bare Si(100), with buckled dimers (p(2×2)), C atom (in C12H29N3Ta; bonded to 2 H, N and C; one of 4 alike) of reacted Ta(NtBu)(NEt2)3 (split into C12H29N3Ta (on Si) and C4H10N (on Si)), coverage 0.42 per nm²; r²SCAN ΔSCF on r²SCAN+rVV10 geometries (remark: not checked against measurements; other products may be lower); core-level C 1s binding-energy shift (relative to C bonded to 2 H, N and C in gaseous Ta(NtBu)(NEt2)3, a mean over 6 such atoms): 0.60 eV; initial-state part of the C 1s shift (relative to C bonded to 2 H, N and C in gaseous Ta(NtBu)(NEt2)3, a mean over 6 such atoms): 1.80 eV; final-state (screening) part of the C 1s shift (relative to C bonded to 2 H, N and C in gaseous Ta(NtBu)(NEt2)3, a mean over 6 such atoms): -1.20 eV
an extra Sn atom in hydrogenated amorphous silicon carbide (SiC:H) with 42% H, charge 0, mean over cells' lowest sites; r²SCAN (remark: this method missed its lab check; the glass is a bond-switching model); distance between Sn and the closest atom: 1.88 angstrom
bare MgO(100), surface Mg atom (bonded to 5 O, and to N of the adsorbate; 0.1 Å above the adsorbate-free surface's top heavy atom; Mg-O 2.07 to 2.22 Å, Mg-adsorbate N 2.18 Å; one of 2 alike) beside intact adsorbed W(NtBu)2(NMe2)2, coverage 0.57 per nm²; r²SCAN ΔSCF on r²SCAN+rVV10 geometries (remark: its lab check passed, but had no case like this; its calibration, in a metal, may not carry over); Mg 2p3/2 BE (vs. E_vac of the adsorbate-free surface, one-point calibration to experiment): 53.31 eV
amorphous 2:3:1 indium-gallium-zinc oxide, O atom (bonded to 2 Ga and 1 Zn; 2.51 Å from the defect) at an O vacancy holding two H (charge 0; as two H on metals; the missing O was bonded to 1 In, 2 Ga and 1 Zn; nearest metals Ga at 2.0 Å, Ga at 2.2 Å, In at 2.3 Å, Zn at 2.8 Å and Ga at 3.4 Å); r²SCAN (remark: such values missed their lab check; a learned potential made the glass); ¹⁷O quadrupolar coupling constant C_Q: 4.57 MHz; EFG asymmetry parameter η: 0.34